Relaxed structures from a DFT study of the aqueous equilibrium [Fe(C6H5N3)(H2O)5]³⁺ + C6H5N3 ⇌ [Fe(C6H5N3)2(H2O)4]³⁺ + H2O; ligand, in any protonation state: benzotriazole

They can include metastable forms and fragments. Learned potentials proposed many of the starting structures.

A dissolved species (12 C, 1 Fe, 18 H, 6 N and 4 O atoms, charge +3, sextet), relaxed in B3LYP-D4 in a continuum of water:
41
pbc="F F F"
Fe 0.06 0.671 -0.068
C 1.818 -0.281 -3.87
C 1.972 -1.08 -5.013
C 1.177 -2.216 -5.066
C 0.266 -2.547 -4.027
C 0.116 -1.757 -2.897
C 0.917 -0.603 -2.834
N 1.039 0.399 -1.894
N 1.925 1.276 -2.285
N 2.394 0.886 -3.448
H 2.674 -0.818 -5.806
H 1.25 -2.878 -5.931
H -0.333 -3.455 -4.125
H -0.582 -2.008 -2.1
C -2.156 0.535 3.626
C -2.292 0.306 5.003
C -1.152 -0.142 5.654
C 0.073 -0.355 4.966
C 0.206 -0.125 3.605
C -0.942 0.332 2.935
N -1.191 0.657 1.618
N -2.437 1.021 1.479
N -3.02 0.956 2.654
H -3.237 0.472 5.521
H -1.194 -0.34 6.727
H 0.936 -0.713 5.532
H 1.145 -0.294 3.081
O 1.741 1.213 0.956
O -0.217 2.693 -0.376
O -1.699 0.373 -1.11
O 0.481 -1.287 0.412
H 0.511 3.322 -0.229
H 1.21 -1.758 -0.028
H -1.778 0.689 -2.027
H 2.268 1.98 0.669
H -4.007 1.206 2.741
H 3.107 1.45 -3.916
H 2.367 0.513 1.214
H -0.257 -1.917 0.492
H -2.5 0.666 -0.631
H -0.657 2.959 -1.203

A dissolved species (12 C, 1 Fe, 18 H, 6 N and 4 O atoms, charge +3, sextet), relaxed in B3LYP-D4 in a continuum of water:
41
pbc="F F F"
Fe 1.125 0.647 -1.021
C -0.76 0.906 3.004
C -1.727 0.717 4.005
C -1.39 1.204 5.255
C -0.147 1.853 5.513
C 0.81 2.043 4.532
C 0.474 1.55 3.261
N 1.122 1.537 2.061
N 0.411 0.959 1.131
N -0.711 0.583 1.681
H -2.675 0.22 3.798
H -2.098 1.089 6.079
H 0.052 2.212 6.526
H 1.763 2.537 4.721
C -1.722 -2.429 -2.036
C -2.118 -3.552 -2.78
C -1.191 -4.022 -3.696
C 0.081 -3.407 -3.87
C 0.468 -2.297 -3.138
C -0.467 -1.806 -2.206
N -0.432 -0.752 -1.323
N -1.548 -0.709 -0.648
N -2.322 -1.692 -1.056
H -3.092 -4.019 -2.637
H -1.438 -4.895 -4.304
H 0.77 -3.828 -4.604
H 1.442 -1.827 -3.268
O -0.316 2.181 -1.348
O 2.388 -0.598 -0.622
O 1.542 0.834 -3.035
O 2.407 2.22 -0.417
H 3.32 -0.392 -0.443
H -0.655 2.294 -2.252
H 2.38 0.459 -3.354
H -1.396 0.098 1.065
H 3.357 2.068 -0.563
H 1.437 1.706 -3.455
H -3.244 -1.818 -0.631
H 2.218 3.122 -0.727
H 2.037 1.928 1.805
H -0.156 3.075 -1.002

A dissolved species (12 C, 1 Fe, 18 H, 6 N and 4 O atoms, charge +3, sextet), relaxed in B3LYP-D4 in a continuum of water:
41
pbc="F F F"
Fe -0.326 -0.136 0.478
C -1.694 3.896 -0.143
C -1.523 5.287 -0.212
C -0.235 5.746 0.018
C 0.841 4.862 0.305
C 0.669 3.488 0.374
C -0.634 3.011 0.145
N -1.175 1.744 0.133
N -2.451 1.808 -0.144
N -2.772 3.07 -0.309
H -2.354 5.956 -0.433
H -0.036 6.819 -0.022
H 1.834 5.284 0.474
H 1.493 2.81 0.592
C 1.458 -4.034 0.299
C 1.892 -5.188 -0.371
C 1.674 -5.206 -1.741
C 1.05 -4.124 -2.419
C 0.62 -2.985 -1.754
C 0.836 -2.958 -0.366
N 0.555 -2.019 0.604
N 0.959 -2.446 1.771
N 1.493 -3.634 1.607
H 2.371 -6.013 0.158
H 1.99 -6.076 -2.32
H 0.906 -4.196 -3.5
H 0.141 -2.155 -2.272
O -1.621 -0.544 2.043
O 0.996 0.515 1.909
O 0.983 0.339 -1.047
O -1.787 -0.875 -0.777
H -2.114 -1.782 -0.642
H 0.615 0.502 -1.933
H -1.536 -0.001 2.846
H 0.767 1.299 2.441
H -3.737 3.318 -0.538
H 1.871 -4.131 2.416
H 1.793 -0.187 -1.17
H -2.571 -0.298 -0.866
H 1.33 -0.159 2.531
H -2.571 -0.605 1.839

A dissolved species (12 C, 1 Fe, 18 H, 6 N and 4 O atoms, charge +3, sextet), relaxed in B3LYP-D4 in a continuum of water:
41
pbc="F F F"
Fe -1.958 -0.23 -0.548
C 1.887 -0.293 -2.763
C 2.872 0.148 -3.661
C 4.019 -0.625 -3.711
C 4.191 -1.79 -2.908
C 3.224 -2.231 -2.022
C 2.058 -1.45 -1.966
N 0.904 -1.54 -1.244
N 0.079 -0.571 -1.524
N 0.65 0.174 -2.427
H 2.731 1.039 -4.272
H 4.825 -0.337 -4.389
H 5.123 -2.352 -3
H 3.346 -3.12 -1.405
C 0.15 1.654 2.761
C 0.334 1.947 4.121
C -0.584 1.377 4.99
C -1.643 0.547 4.53
C -1.822 0.26 3.186
C -0.898 0.835 2.293
N -0.764 0.771 0.922
N 0.27 1.475 0.548
N 0.82 2.004 1.621
H 1.15 2.583 4.465
H -0.494 1.568 6.061
H -2.334 0.124 5.263
H -2.634 -0.375 2.832
O -1.844 1.524 -1.698
O -1.402 -1.997 0.468
O -2.787 -1.183 -1.856
O -3.678 0.266 0.452
H -1.941 -2.783 0.272
H -3.745 1.086 0.972
H -2.467 -1.998 -2.277
H -2.477 1.584 -2.435
H 0.616 -2.234 -0.543
H 1.648 2.593 1.523
H -1.834 2.396 -1.266
H -4.517 0.162 -0.03
H -1.223 -2.014 1.424
H 0.148 1.006 -2.76

A dissolved species (12 C, 1 Fe, 18 H, 6 N and 4 O atoms, charge +3, sextet), relaxed in B3LYP-D4 in a continuum of water:
41
pbc="F F F"
Fe 0.429 0.852 1.932
C -1.761 -2.317 0.085
C -2.597 -2.855 -0.906
C -3.137 -1.941 -1.797
C -2.866 -0.549 -1.706
C -2.044 -0.019 -0.722
C -1.485 -0.939 0.182
N -0.623 -0.795 1.249
N -0.373 -1.962 1.785
N -1.04 -2.868 1.109
H -2.799 -3.925 -0.966
H -3.793 -2.297 -2.594
H -3.323 0.123 -2.435
H -1.846 1.049 -0.651
C 1.356 1.361 -2.217
C 1.694 0.886 -3.493
C 1.988 -0.466 -3.573
C 1.955 -1.313 -2.432
C 1.623 -0.84 -1.171
C 1.315 0.529 -1.08
N 0.924 1.334 -0.03
N 0.745 2.559 -0.447
N 0.997 2.59 -1.735
H 1.718 1.545 -4.361
H 2.257 -0.898 -4.539
H 2.202 -2.369 -2.555
H 1.612 -1.492 -0.3
O 0.07 0.461 3.928
O 1.476 2.546 2.493
O -1.309 1.948 1.923
O 2.121 -0.3 2.138
H -0.969 -3.851 1.382
H 0.912 3.474 -2.243
H 0.818 0.27 4.521
H -0.548 1.033 4.415
H 1.577 3.287 1.869
H 1.272 2.932 3.363
H -1.288 2.833 2.328
H -2.15 1.532 2.186
H 2.86 0.08 2.646
H 2.03 -1.229 2.419

A dissolved species (12 C, 1 Fe, 18 H, 6 N and 4 O atoms, charge +3, sextet), relaxed in B3LYP-D4 in a continuum of water:
41
pbc="F F F"
Fe -0.739 -1.582 -1.51
C 0.644 -0.881 2.601
C 1.533 -0.907 3.688
C 1.081 -0.285 4.838
C -0.199 0.341 4.918
C -1.079 0.369 3.851
C -0.627 -0.262 2.681
N -1.176 -0.449 1.447
N -0.375 -1.105 0.653
N 0.71 -1.366 1.329
H 2.509 -1.386 3.618
H 1.723 -0.268 5.721
H -0.489 0.813 5.858
H -2.059 0.844 3.902
C 1.219 2.248 -2.055
C 1.297 3.646 -1.952
C 0.2 4.269 -1.378
C -0.931 3.536 -0.925
C -1.007 2.157 -1.032
C 0.1 1.511 -1.614
N 0.38 0.187 -1.872
N 1.562 0.084 -2.415
N 2.071 1.292 -2.533
H 2.17 4.198 -2.302
H 0.201 5.356 -1.268
H -1.765 4.083 -0.479
H -1.875 1.599 -0.682
O -1.375 -3.453 -0.825
O -2.409 -0.874 -1.452
O -0.687 -2.122 -3.508
O 1.224 -2.44 -1.296
H -2.089 -0.147 1.09
H 1.461 -1.883 0.854
H 2.999 1.409 -2.945
H -0.835 -4.242 -1.008
H -2.294 -3.69 -1.038
H -2.712 -0.111 -1.97
H -1.54 -2.306 -3.939
H -0.078 -2.834 -3.77
H 1.911 -1.963 -1.8
H 1.345 -3.387 -1.482

A dissolved species (12 C, 1 Fe, 18 H, 6 N and 4 O atoms, charge +3, sextet), relaxed in B3LYP-D4 in a continuum of water:
41
pbc="F F F"
Fe 1.521 -1.505 0.19
C -0.74 0.597 -2.761
C -1.317 1.751 -3.312
C -0.995 2.944 -2.681
C -0.13 2.991 -1.555
C 0.443 1.849 -1.016
C 0.116 0.634 -1.642
N 0.465 -0.676 -1.384
N -0.104 -1.472 -2.253
N -0.816 -0.733 -3.07
H -1.978 1.704 -4.178
H -1.415 3.878 -3.061
H 0.091 3.96 -1.104
H 1.112 1.892 -0.158
C -0.986 1.017 2.573
C -2.21 1.621 2.899
C -3.305 1.196 2.162
C -3.192 0.208 1.148
C -1.981 -0.39 0.83
C -0.862 0.04 1.565
N 0.475 -0.293 1.517
N 1.14 0.391 2.41
N 0.29 1.167 3.042
H -2.285 2.377 3.681
H -4.286 1.631 2.365
H -4.091 -0.091 0.604
H -1.905 -1.155 0.059
O 3.021 -0.134 -0.136
O 0.143 -3.017 0.416
O 2.584 -2.2 1.825
O 2.574 -2.82 -1.01
H -1.339 -1.182 -3.826
H 0.628 1.783 3.785
H 3.224 0.162 -1.04
H 3.87 -0.276 0.319
H 0.396 -3.763 0.988
H -0.288 -3.394 -0.372
H 2.703 -1.634 2.609
H 3.44 -2.631 1.654
H 3.514 -2.648 -1.195
H 2.472 -3.779 -0.883

A dissolved species (12 C, 1 Fe, 18 H, 6 N and 4 O atoms, charge +3, sextet), relaxed in B3LYP-D4 in a continuum of water:
41
pbc="F F F"
Fe 1.538 -1.488 0.23
C -0.781 0.594 -2.696
C -1.305 1.757 -3.28
C -0.824 2.954 -2.771
C 0.141 2.996 -1.729
C 0.661 1.845 -1.156
C 0.178 0.626 -1.663
N 0.437 -0.69 -1.34
N -0.284 -1.484 -2.089
N -1.004 -0.74 -2.894
H -2.044 1.713 -4.08
H -1.195 3.895 -3.182
H 0.483 3.969 -1.371
H 1.406 1.881 -0.364
C -0.99 1.127 2.498
C -2.227 1.703 2.828
C -3.331 1.166 2.184
C -3.215 0.098 1.255
C -1.992 -0.473 0.935
C -0.864 0.066 1.577
N 0.483 -0.217 1.501
N 1.153 0.581 2.292
N 0.296 1.376 2.888
H -2.304 2.521 3.544
H -4.322 1.573 2.396
H -4.12 -0.286 0.781
H -1.914 -1.299 0.23
O 3.032 -0.09 0.24
O 0.15 -3.003 0.351
O 2.509 -2.454 1.779
O 2.749 -2.518 -1.113
H -1.639 -1.189 -3.56
H 0.637 2.076 3.551
H 3.107 0.513 1.003
H 3.931 -0.365 -0.013
H -0.41 -3.136 -0.436
H 0.437 -3.885 0.646
H 2.351 -3.395 1.973
H 3.465 -2.299 1.882
H 2.464 -2.671 -2.03
H 3.155 -3.346 -0.801

A dissolved species with 12 outer waters (12 C, 1 Fe, 42 H, 6 N and 16 O atoms, charge +3, sextet), relaxed in B3LYP-D4 in a continuum of water:
77
pbc="F F F"
Fe 0.413 -0.398 0.142
C -1.693 1.208 -3.281
C -2.129 2.267 -4.095
C -1.696 3.531 -3.726
C -0.86 3.739 -2.594
C -0.428 2.694 -1.794
C -0.861 1.405 -2.159
N -0.657 0.161 -1.607
N -1.294 -0.737 -2.31
N -1.912 -0.139 -3.304
H -2.77 2.098 -4.959
H -2.003 4.395 -4.319
H -0.551 4.758 -2.352
H 0.216 2.858 -0.932
C -1.928 2.745 1.999
C -3.127 3.447 2.21
C -4.244 2.943 1.564
C -4.179 1.784 0.742
C -2.997 1.091 0.537
C -1.853 1.595 1.185
N -0.536 1.195 1.201
N 0.154 2.008 1.956
N -0.65 2.931 2.438
H -3.167 4.333 2.844
H -5.206 3.446 1.687
H -5.093 1.432 0.259
H -2.956 0.2 -0.086
O 1.875 0.857 -0.434
O -1.126 -1.566 0.687
O 1.412 -0.971 1.826
O 1.338 -1.896 -0.946
H -2.475 -0.711 -3.981
H -0.265 3.674 3.074
H 2.398 0.728 -1.283
H 2.423 1.361 0.221
H -1.312 -1.811 1.633
H -1.439 -2.312 0.088
H 1.256 -1.926 2.092
H 2.397 -0.818 1.835
H 2.343 -1.829 -0.862
H 1.099 -2.829 -0.673
O 1.49 -1.339 -3.727
H 1.905 -2.082 -4.19
H 1.302 -1.674 -2.824
O 3.24 0.414 -2.631
H 3.501 1.167 -3.183
H 2.649 -0.159 -3.186
O -1.76 -3.399 -1.071
H -0.932 -3.906 -0.923
H -1.556 -2.76 -1.781
O 3.018 2.139 1.621
H 3.362 3.04 1.522
H 2.107 2.226 1.977
O 4.022 -0.407 1.747
H 4.596 -0.655 2.488
H 3.895 0.567 1.804
O 2.345 -4.728 4.37
H 2.982 -5.36 4.001
H 2.887 -4.11 4.886
O 0.834 -3.474 2.468
H 1.38 -3.926 3.157
H -0.042 -3.293 2.871
O -1.611 -2.363 3.196
H -1.576 -1.691 3.896
H -2.461 -2.816 3.316
O 3.955 -1.618 -0.773
H 4.09 -1.179 0.097
H 4.034 -0.9 -1.431
O 0.674 -4.324 -0.107
H 0.736 -4.157 0.869
H 1.284 -5.051 -0.303
O -3.387 -1.616 -5.082
H -4.111 -2.111 -4.666
H -2.864 -2.29 -5.547
O 0.327 4.869 4.105
H 0.915 5.505 3.667
H 0.851 4.52 4.845
